Calculated properties

Formula	Space group	Case	Method	Lowest of the three local vibrational mode energies of P (host atoms fixed) [meV]	ħω_2 of P in the frozen host (ω1 ≤ ω2 ≤ ω3) [meV]	Highest P vibrational frequency ħω in the rigid-lattice approximation [meV]
Ti2N	P4_2/mnm	P at a vacancy trap on the N sublattice, P in 6-fold Ti coordination	r2SCAN	49	60	62